r2SCAN meta-GGA run on Li8Sm7Ge10 (space group Cmmm) finished: unscreened plasma energy of free electrons = 1.96 eV, least unscreened plasma energy over polarisations = 1.18 eV, lowest plasmon = 14.69 eV, sunlight absorbed by an opaque piece = 53 %, daylight through a 10 nm film = 25 %, width of hyperbolic range = 0.00 eV
r2SCAN meta-GGA run on Pd3PtBi4 (space group Cm) finished: unscreened plasma energy of free electrons = 4.93 eV, least unscreened plasma energy over polarisations = 4.51 eV, lowest plasmon = 11.10 eV, plasmonic quality −ε1/ε2 at 633 nm = 0.31, sunlight absorbed by an opaque piece = 33 %, daylight through a 10 nm film = 18 %
r2SCAN meta-GGA run on Sc3Ni2PdGa3 (space group P-62m) finished: unscreened plasma energy of free electrons = 3.93 eV, least unscreened plasma energy over polarisations = 2.99 eV, lowest plasmon = 13.05 eV, sunlight absorbed by an opaque piece = 45 %, daylight through a 10 nm film = 18 %, width of hyperbolic range = 0.00 eV
r2SCAN meta-GGA run on BaGa2Sn6 (space group P4/mmm) finished: unscreened plasma energy of free electrons = 5.27 eV, least unscreened plasma energy over polarisations = 4.43 eV, lowest plasmon = 12.30 eV, plasmonic quality −ε1/ε2 at 633 nm = 0.65, sunlight absorbed by an opaque piece = 24 %, daylight through a 10 nm film = 10 %
r2SCAN meta-GGA run on Zr6NbAu (space group I4/mmm) finished: unscreened plasma energy of free electrons = 3.66 eV, least unscreened plasma energy over polarisations = 2.84 eV, lowest plasmon = 15.41 eV, plasmonic quality −ε1/ε2 at 633 nm = 0.28, sunlight absorbed by an opaque piece = 35 %, daylight through a 10 nm film = 19 %
r2SCAN meta-GGA run on CoNiZnAl (space group F-43m) finished: unscreened plasma energy of free electrons = 4.83 eV, lowest plasmon = 17.01 eV, plasmonic quality −ε1/ε2 at 633 nm = 0.40, sunlight absorbed by an opaque piece = 42 %, daylight through a 10 nm film = 31 %, mean interband ε2 from 800 to 2500 nm = 24
r2SCAN+rVV10 run on SrTa3Se6 (space group P6_3/mcm) finished: unscreened plasma energy of free electrons = 2.08 eV, least unscreened plasma energy over polarisations = 1.29 eV, lowest plasmon = 0.74 eV, width of clear window above plasmon = 0.98 eV, sunlight absorbed by an opaque piece = 71 %, daylight through a 10 nm film = 45 %
r2SCAN meta-GGA run on La4CuAg (space group P4/mmm) finished: unscreened plasma energy of free electrons = 3.77 eV, least unscreened plasma energy over polarisations = 2.86 eV, lowest plasmon = 10.88 eV, plasmonic quality −ε1/ε2 at 633 nm = 0.44, sunlight absorbed by an opaque piece = 38 %, daylight through a 10 nm film = 27 %
r2SCAN meta-GGA run on AuSb2 (space group Pa-3) finished: unscreened plasma energy of free electrons = 4.87 eV, lowest plasmon = 15.27 eV, plasmonic quality −ε1/ε2 at 633 nm = 0.11, sunlight absorbed by an opaque piece = 36 %, daylight through a 10 nm film = 14 %, mean interband ε2 from 800 to 2500 nm = 35
r2SCAN meta-GGA run on 6H-CaAlSi (space group P63/mmc) finished: unscreened plasma energy of free electrons = 3.60 eV, least unscreened plasma energy over polarisations = 2.25 eV, lowest plasmon = 13.84 eV, sunlight absorbed by an opaque piece = 56 %, daylight through a 10 nm film = 41 %, width of hyperbolic range = 0.00 eV
r2SCAN meta-GGA run on AgAu3 (space group P6_3/mmc) finished: unscreened plasma energy of free electrons = 7.73 eV, least unscreened plasma energy over polarisations = 7.40 eV, lowest plasmon = 22.42 eV, plasmonic quality −ε1/ε2 at 633 nm = 3.7, sunlight absorbed by an opaque piece = 19 %, daylight through a 10 nm film = 54 %
r2SCAN meta-GGA run on Ni3AgSb8 (space group R-3) finished: unscreened plasma energy of free electrons = 3.24 eV, lowest plasmon = 16.36 eV, plasmonic quality −ε1/ε2 at 633 nm = 0.11, sunlight absorbed by an opaque piece = 34 %, daylight through a 10 nm film = 12 %, width of hyperbolic range = 0.00 eV
r2SCAN meta-GGA run on Mg2CuZn (space group Cmcm) finished: unscreened plasma energy of free electrons = 5.94 eV, least unscreened plasma energy over polarisations = 4.42 eV, lowest plasmon = 11.69 eV, plasmonic quality −ε1/ε2 at 633 nm = 1.6, sunlight absorbed by an opaque piece = 20 %, daylight through a 10 nm film = 20 %
r2SCAN meta-GGA run on ordered ScMg0.25Zn0.75 (space group P4/mmm) finished: unscreened plasma energy of free electrons = 3.07 eV, least unscreened plasma energy over polarisations = 2.57 eV, lowest plasmon = 13.01 eV, plasmonic quality −ε1/ε2 at 633 nm = 0.21, sunlight absorbed by an opaque piece = 45 %, daylight through a 10 nm film = 30 %
r2SCAN meta-GGA run on Y3Rh4Sn4 (space group Immm) finished: unscreened plasma energy of free electrons = 3.25 eV, least unscreened plasma energy over polarisations = 2.03 eV, lowest plasmon = 14.35 eV, plasmonic quality −ε1/ε2 at 633 nm = 0.10, sunlight absorbed by an opaque piece = 45 %, daylight through a 10 nm film = 35 %
r2SCAN meta-GGA run on Nb2Ru3Ga (space group P4/mmm) finished: unscreened plasma energy of free electrons = 3.96 eV, least unscreened plasma energy over polarisations = 1.44 eV, lowest plasmon = 16.18 eV, sunlight absorbed by an opaque piece = 43 %, daylight through a 10 nm film = 14 %, width of hyperbolic range = 0.15 eV
r2SCAN meta-GGA run on HfZr3Sb4 (space group R3) finished: unscreened plasma energy of free electrons = 3.80 eV, lowest plasmon = 17.45 eV, sunlight absorbed by an opaque piece = 51 %, daylight through a 10 nm film = 25 %, width of hyperbolic range = 0.00 eV, mean interband ε2 from 800 to 2500 nm = 18
r2SCAN meta-GGA run on Ta2Ni3Ir3 (space group Pmmm) finished: unscreened plasma energy of free electrons = 3.48 eV, least unscreened plasma energy over polarisations = 3.36 eV, lowest plasmon = 16.15 eV, sunlight absorbed by an opaque piece = 40 %, daylight through a 10 nm film = 10 %, width of hyperbolic range = 0.00 eV
r2SCAN meta-GGA run on ZnAl3 (space group Pm-3m) finished: unscreened plasma energy of free electrons = 11.87 eV, lowest plasmon = 15.72 eV, plasmonic quality −ε1/ε2 at 633 nm = 0.93, sunlight absorbed by an opaque piece = 11 %, daylight through a 10 nm film = 7 %, mean interband ε2 from 800 to 2500 nm = 34
r2SCAN meta-GGA run on Ca6MgZn5 (space group Cmmm) finished: unscreened plasma energy of free electrons = 5.09 eV, least unscreened plasma energy over polarisations = 4.79 eV, lowest plasmon = 9.43 eV, plasmonic quality −ε1/ε2 at 633 nm = 0.29, sunlight absorbed by an opaque piece = 31 %, daylight through a 10 nm film = 36 %
r2SCAN meta-GGA run on Pt3Si (space group P2_1/m) finished: unscreened plasma energy of free electrons = 4.60 eV, least unscreened plasma energy over polarisations = 3.83 eV, lowest plasmon = 22.74 eV, plasmonic quality −ε1/ε2 at 633 nm = 0.21, sunlight absorbed by an opaque piece = 40 %, daylight through a 10 nm film = 26 %
r2SCAN meta-GGA run on Pd5Au2Al (space group I4/mmm) finished: unscreened plasma energy of free electrons = 4.29 eV, least unscreened plasma energy over polarisations = 3.58 eV, plasmonic quality −ε1/ε2 at 633 nm = 0.52, sunlight absorbed by an opaque piece = 33 %, daylight through a 10 nm film = 24 %, width of hyperbolic range = 0.00 eV
r2SCAN+rVV10 run on BiPtTe (space group P213) finished: unscreened plasma energy of free electrons = 3.89 eV, lowest plasmon = 17.90 eV, sunlight absorbed by an opaque piece = 45 %, daylight through a 10 nm film = 19 %, mean interband ε2 from 800 to 2500 nm = 27
r2SCAN meta-GGA run on Ca3PtAg2 (space group Cmmm) finished: unscreened plasma energy of free electrons = 5.22 eV, least unscreened plasma energy over polarisations = 5.08 eV, lowest plasmon = 10.60 eV, plasmonic quality −ε1/ε2 at 633 nm = 1.1, sunlight absorbed by an opaque piece = 33 %, daylight through a 10 nm film = 46 %